DFT results

- amorphous In2O3, H atom (of a hydroxyl; nearest O at 0.978 and 2.22 Å; its O has In at 2.27 Å (which has 6 O), In at 2.33 Å (6 O)) at interstitial H (charge +1; as a hydroxyl; nearest metals In at 2.6 Å, In at 2.8 Å, In at 2.9 Å, In at 3.2 Å and In at 3.3 Å): HSE06 on r²SCAN geometries (remark: such values missed their lab check, which had only other elements; a learned potential made the glass) ²H NMR quadrupolar coupling parameter C_Q 0.267 MHz, asymmetry parameter η of the electric field gradient tensor 0.04
- InGaZnO₄ in the amorphous state, H atom (of a hydroxyl; nearest O at 1.003 and 1.57 Å; its O has Ga at 1.89 Å (which has 4 O), Ga at 1.92 Å (4 O)) at interstitial H (charge -1; as a hydroxyl; nearest metals Ga at 2.3 Å, In at 2.4 Å, Ga at 2.4 Å, Ga at 2.6 Å and In at 3.0 Å): HSE06 on r²SCAN geometries (remark: such values missed their lab check, which had only other elements; a learned potential made the glass; metals trap two of the electrons, and in HSE06 such forms are almost never as stable as charge +1; includes a lasting rearrangement of the glass) ²H NMR quadrupolar coupling parameter C_Q 0.179 MHz, asymmetry parameter η of the electric field gradient tensor 0.10
- amorphous InZnO_x (In/Zn = 1/3), H atom (neighbours Zn at 1.64 Å (which has 3 O), Zn at 1.65 Å (3 O); nearest O at 2.65 and 2.74 Å; H at 2.18 Å) at an O vacancy holding two H (charge 0; as two H on metals; the missing O was bonded to 1 In and 3 Zn; nearest metals Zn at 2.1 Å, Zn at 2.1 Å, Zn at 2.3 Å, In at 2.3 Å and Zn at 3.2 Å): LAK on r²SCAN geometries (remark: such values missed their lab check, which had only other elements; a learned potential made the glass) ²H NMR quadrupolar coupling parameter C_Q 0.076 MHz, asymmetry parameter η of the electric field gradient tensor 0.35
- amorphous mixed oxide of indium, gallium and zinc in the atomic proportions 2:1:1, H atom (of a hydroxyl; nearest O at 0.967 and 2.04 Å; its O has Zn at 2.11 Å (which has 4 O), In at 2.22 Å (4 O), In at 2.26 Å (7 O)) at interstitial H (charge -1; as a hydroxyl; nearest metals Ga at 2.4 Å, In at 2.5 Å, In at 2.6 Å, Zn at 2.7 Å and In at 3.0 Å): LAK on r²SCAN geometries (remark: such values missed their lab check, which had only other elements; a learned potential made the glass; it may ionize in a larger cell; metals trap two of the electrons, and in HSE06 such forms are almost never as stable as charge +1) ²H NMR quadrupolar coupling parameter C_Q 0.288 MHz, asymmetry parameter η of the electric field gradient tensor 0.04
- amorphous mixed oxide of indium, gallium and zinc in the atomic proportions 1:3:2, H atom (neighbours Ga at 1.53 Å (which has 3 O); nearest O at 2.53 and 2.70 Å) at an O vacancy holding one H (charge -1; as H on metal; the missing O was bonded to 3 Ga; nearest metals Ga at 1.6 Å, Ga at 1.8 Å, Ga at 2.1 Å, Ga at 3.4 Å and Ga at 3.6 Å): LAK on r²SCAN geometries (remark: such values missed their lab check, which had only other elements; a learned potential made the glass; metals trap two of the electrons, and in HSE06 such forms are almost never as stable as charge +1) ²H NMR quadrupolar coupling parameter C_Q 0.088 MHz, asymmetry parameter η of the electric field gradient tensor 0.03
- amorphous mixed oxide of indium, gallium and zinc in the atomic proportions 2:1:3, H atom (neighbours In at 1.84 Å (which has 4 O), In at 2.34 Å (5 O); nearest O at 2.51 and 2.78 Å) at an O vacancy holding one H (charge +1; as H on metal; the missing O was bonded to 2 In, 1 Ga and 1 Zn; nearest metals In at 2.1 Å, In at 2.3 Å, Ga at 2.3 Å, Zn at 3.0 Å and Zn at 3.4 Å): LAK on r²SCAN geometries (remark: such values missed their lab check, which had only other elements; a learned potential made the glass) ²H NMR quadrupolar coupling parameter C_Q 0.041 MHz, asymmetry parameter η of the electric field gradient tensor 0.20
- amorphous InZnO_x (In/Zn = 1/2), H atom (neighbours Zn at 1.85 Å (which has 3 O), In at 1.89 Å (4 O), In at 2.21 Å (5 O); nearest O at 2.70 and 2.74 Å) at an O vacancy holding two H (charge +2; as one H on metal and a hydroxyl; the missing O was bonded to 2 In and 2 Zn; nearest metals Zn at 1.9 Å, In at 2.0 Å, In at 2.3 Å, Zn at 3.0 Å and Zn at 3.5 Å): HSE06 on r²SCAN geometries (remark: such values missed their lab check, which had only other elements; a learned potential made the glass) ²H NMR quadrupolar coupling parameter C_Q 0.040 MHz, asymmetry parameter η of the electric field gradient tensor 0.76
- amorphous In-Ga-Zn oxide (In:Ga:Zn = 4:2:3), H atom (neighbours Ga at 1.68 Å (which has 4 O), In at 1.94 Å (5 O); nearest O at 2.56 and 2.64 Å) at an O vacancy holding one H (charge -1; as H on metal; the missing O was bonded to 2 In and 1 Ga; nearest metals Ga at 1.7 Å, In at 2.1 Å, Zn at 2.7 Å, In at 3.4 Å and Zn at 3.5 Å): HSE06 on r²SCAN geometries (remark: such values missed their lab check, which had only other elements; a learned potential made the glass; it may ionize in a larger cell; metals trap two of the electrons, and in HSE06 such forms are almost never as stable as charge +1; includes a lasting rearrangement of the glass) ²H NMR quadrupolar coupling parameter C_Q 0.071 MHz, asymmetry parameter η of the electric field gradient tensor 0.17
- amorphous InGaO_x (In/Ga = 1/2), H atom (neighbours In at 1.90 Å (which has 6 O), In at 1.98 Å (4 O), In at 2.45 Å (5 O); nearest O at 2.39 and 2.57 Å) at an O vacancy holding one H (charge +1; as H on metal; the missing O was bonded to 4 In; nearest metals In at 2.1 Å, In at 2.2 Å, In at 2.3 Å, Ga at 3.3 Å and In at 3.6 Å): HSE06 on r²SCAN geometries (remark: such values missed their lab check, which had only other elements; a learned potential made the glass) ²H NMR quadrupolar coupling parameter C_Q 0.052 MHz, asymmetry parameter η of the electric field gradient tensor 0.20
- amorphous In-Ga-Zn oxide (In:Ga:Zn = 1:1:2), H atom (of a hydroxyl; nearest O at 1.002 and 1.56 Å; its O has Zn at 1.89 Å (which has 4 O), Zn at 1.94 Å (4 O), In at 2.29 Å (6 O)) at interstitial H (charge -1; as a hydroxyl; nearest metals Zn at 2.6 Å, Zn at 2.6 Å, Ga at 2.6 Å, Ga at 2.6 Å and In at 2.9 Å): r²SCAN (remark: such values missed their lab check, which had only other elements; a learned potential made the glass; metals trap two of the electrons, and in HSE06 such forms are almost never as stable as charge +1; includes a lasting rearrangement of the glass) ²H NMR quadrupolar coupling parameter C_Q 0.182 MHz, asymmetry parameter η of the electric field gradient tensor 0.05
- amorphous InZnO_x (In/Zn = 1/5), H atom (of a hydroxyl; nearest O at 0.977 and 1.93 Å; its O has Zn at 1.99 Å (which has 4 O), Zn at 2.00 Å (4 O), Zn at 2.08 Å (4 O)) at interstitial H (charge +1; as a hydroxyl; nearest metals Zn at 2.5 Å, Zn at 2.5 Å, Zn at 2.5 Å, Zn at 2.6 Å and Zn at 2.7 Å): r²SCAN (remark: such values missed their lab check, which had only other elements; a learned potential made the glass) ²H NMR quadrupolar coupling parameter C_Q 0.256 MHz, asymmetry parameter η of the electric field gradient tensor 0.02
- amorphous Ga-Zn oxide (Ga:Zn = 1:5), H atom (neighbours Zn at 1.62 Å (which has 2 O), Zn at 1.75 Å (3 O); nearest O at 2.81 and 2.97 Å) at an O vacancy holding two H (charge 0; as two H on metals; the missing O was bonded to 4 Zn; nearest metals Zn at 1.7 Å, Zn at 1.8 Å, Zn at 2.8 Å, Zn at 2.9 Å and Zn at 3.7 Å): LAK on r²SCAN geometries (remark: such values missed their lab check, which had only other elements; a learned potential made the glass) ²H NMR quadrupolar coupling parameter C_Q 0.089 MHz, asymmetry parameter η of the electric field gradient tensor 0.04
- amorphous mixed oxide of indium, gallium and zinc in the atomic proportions 2:2:1, H atom (of a hydroxyl; nearest O at 0.994 and 1.72 Å; its O has Ga at 1.89 Å (which has 4 O), In at 2.17 Å (6 O)) at interstitial H (charge +1; as a hydroxyl; nearest metals Ga at 2.4 Å, In at 2.5 Å, Ga at 2.7 Å, Ga at 2.8 Å and In at 3.2 Å): HSE06 on r²SCAN geometries (remark: such values missed their lab check, which had only other elements; a learned potential made the glass) ²H NMR quadrupolar coupling parameter C_Q 0.207 MHz, asymmetry parameter η of the electric field gradient tensor 0.10
- amorphous mixed oxide of indium, gallium and zinc in the atomic proportions 4:1:1, H atom (of a hydroxyl; nearest O at 1.007 and 1.66 Å; its O has In at 2.22 Å (which has 6 O), In at 2.28 Å (5 O), In at 2.30 Å (5 O)) at interstitial H (charge +1; as a hydroxyl; nearest metals In at 2.7 Å, Ga at 2.7 Å, In at 2.7 Å, In at 2.8 Å and In at 2.9 Å): LAK on r²SCAN geometries (remark: such values missed their lab check, which had only other elements; a learned potential made the glass) ²H NMR quadrupolar coupling parameter C_Q 0.175 MHz, asymmetry parameter η of the electric field gradient tensor 0.04
- amorphous InZnO_x (In/Zn = 2/1), H atom (neighbours In at 1.91 Å (which has 5 O), In at 2.09 Å (5 O); nearest O at 2.55 and 2.90 Å) at interstitial H (charge -1; as H on metal; nearest metals In at 1.9 Å, In at 2.1 Å, In at 3.6 Å, In at 3.7 Å and In at 3.8 Å): LAK on r²SCAN geometries (remark: such values missed their lab check, which had only other elements; a learned potential made the glass; usually not the lowest form at this charge) ²H NMR quadrupolar coupling parameter C_Q 0.035 MHz, asymmetry parameter η of the electric field gradient tensor 0.62
- amorphous mixed oxide of indium, gallium and zinc in the atomic proportions 10:1:1, H atom (neighbours In at 1.96 Å (which has 4 O), In at 2.26 Å (5 O), In at 2.35 Å (5 O); nearest O at 2.69 and 2.74 Å) at an O vacancy holding one H (charge +1; as H on metal; the missing O was bonded to 4 In; nearest metals In at 2.2 Å, In at 2.2 Å, In at 2.3 Å, In at 2.3 Å and In at 3.4 Å): HSE06 on r²SCAN geometries (remark: such values missed their lab check, which had only other elements; a learned potential made the glass) ²H NMR quadrupolar coupling parameter C_Q 0.025 MHz, asymmetry parameter η of the electric field gradient tensor 0.55
- amorphous mixed oxide of indium, gallium and zinc in the atomic proportions 1:2:1, H atom (neighbours Ga at 1.58 Å (which has 3 O), Zn at 2.05 Å (4 O); nearest O at 2.40 and 2.52 Å) at interstitial H (charge -1; as H on metal; nearest metals Ga at 1.6 Å, Zn at 2.1 Å, Ga at 2.7 Å, Ga at 3.1 Å and Ga at 3.2 Å): LAK on r²SCAN geometries (remark: such values missed their lab check, which had only other elements; a learned potential made the glass; usually not the lowest form at this charge; includes a lasting rearrangement of the glass) ²H NMR quadrupolar coupling parameter C_Q 0.075 MHz, asymmetry parameter η of the electric field gradient tensor 0.21
- amorphous InGaO_x (In/Ga = 3/1), H atom (neighbours In at 2.00 Å (which has 6 O), In at 2.04 Å (5 O), In at 2.17 Å (5 O); nearest O at 2.66 and 2.72 Å) at an O vacancy holding one H (charge +1; as H on metal; the missing O was bonded to 3 In; nearest metals In at 2.0 Å, In at 2.1 Å, In at 2.2 Å, In at 3.7 Å and In at 3.7 Å): HSE06 on r²SCAN geometries (remark: such values missed their lab check, which had only other elements; a learned potential made the glass) ²H NMR quadrupolar coupling parameter C_Q -0.034 MHz, asymmetry parameter η of the electric field gradient tensor 0.42